{"formula": "Mn2AlSi", "sg": "I4/mmm", "case": "(100) surface, 3.7 Å film", "xc": "HISS", "remark": "doubtful", "density of states within about 0.2 eV of the Fermi level [states/eV per atom]": 0.452, "spin polarisation near the Fermi level [%]": 2.10}
{"formula": "WVGeSi₃ (1 1 0)", "sg": "P4mm", "case": "11.3 Å thick", "xc": "DFT (PBEsol)", "density of states within about 0.2 eV of the Fermi level [states/eV per atom]": 0.654}
{"formula": "Ca2Sc2Sb2P", "sg": "I4/mmm", "case": "(100) surface, 7.2 Å film", "xc": "r²SCAN+SOC", "density of states within about 0.2 eV of the Fermi level [states/eV per atom]": 0.639}
{"formula": "ErFe2B2", "sg": "I4/mmm", "xc": "HSE06 hybrid DFT", "density of states within about 0.2 eV of the Fermi level [states/eV per atom]": 0.933, "spin polarisation near the Fermi level [%]": -77.45, "largest spin moment on one atom [μB]": 2.545}